r2SCAN gives a (1 1 0)-oriented surface of SnOsZrMg [F-43m] a surface energy σ of 1.6 J/m².
r2SCAN predicts that the (311) surface of CoNiBe2 [P4/mmm] (no spin) has a surface energy σ of 3.3 J/m².
r²SCAN+rVV10 predicts that a (0 0 1)-oriented surface of thallium dilead pentabromide [I4/mcm] has a surface energy σ of 0.2 J/m².
r2SCAN gives a (3 1 0)-oriented surface of Bi4Cu3La3 [I-43d] (remark: may be polar) a surface energy σ of 0.9 J/m².
r2SCAN predicts that a (3 1 2)-oriented surface of Al4CuNi [P4/mmm] (non-spin-polarized) has a surface energy σ of 1.5 J/m².
r²SCAN+rVV10 gives the (011) surface of Si2O3Se [Ima2] (remark: may be polar) a surface energy σ of 1.9 J/m².
r²SCAN+rVV10 predicts that the (11-20) surface of BP [P63mc] has a surface energy σ of 2.2 J/m².
r2SCAN predicts that a (0 1 0)-oriented surface of Cu2AgPSe4 [Pmn21] has a surface energy σ of 0.2 J/m².
r2SCAN gives the (20-21) surface of Cu5Si3 [P63/mcm] a surface energy σ of 0.4 J/m².
r2SCAN predicts that the (403) surface of Ac2O3 [C2/m] has a surface energy σ of 0.8 J/m².
r2SCAN gives a (2 0 1)-oriented surface of NiFeSb6 [Pn-3] (non-spin-polarized) a surface energy σ of 0.9 J/m².
r2SCAN predicts that the (01-12) surface of MgSi10C10 [R3m] (remark: may be polar) has a surface energy σ of 3.4 J/m².
r²SCAN+rVV10 gives a (11-23)-oriented surface of BeKAs [P63/mmc] a surface energy σ of 0.7 J/m².
r²SCAN+rVV10 predicts that the (100) surface of HfTeS [C2/m] has a surface energy σ of 0.1 J/m².
r2SCAN gives a (1 1 1)-oriented surface of In4Zn12MgLi12Ge16 [I-43m] a surface energy σ of 0.6 J/m².
r2SCAN predicts that a (10-14)-oriented surface of TiMgN2 [R-3m] has a surface energy σ of 1.2 J/m².
r2SCAN predicts that a (2 1 1)-oriented surface of Pt3Mg3Ge4 [Im-3m] has a surface energy σ of 1.1 J/m².
r²SCAN+rVV10 gives a (0 0 1)-oriented surface of CuTiGe [Pnma] a surface energy σ of 2.0 J/m².
r2SCAN gives a (11-26)-oriented surface of CdPbF6 [R-3] a surface energy σ of 0.5 J/m².
r2SCAN gives a (1 0 0)-oriented surface of Rh2O3(II)-type diindium trioxide a surface energy σ of 1.3 J/m².
r²SCAN+rVV10 predicts that the (111) surface of CaGeSe2 [Pm] has a surface energy σ of 0.5 J/m².
r2SCAN predicts that a (2 1 1)-oriented surface of InHf6Sb [Pm-3] has a surface energy σ of 1.6 J/m².
r2SCAN predicts that a (0 0 1)-oriented surface of ZnHgGeS4 [I-4] has a surface energy σ of 0.4 J/m².
r2SCAN gives the (110) surface of purple plague (AuAl2) [Fm-3m] a surface energy σ of 1.3 J/m².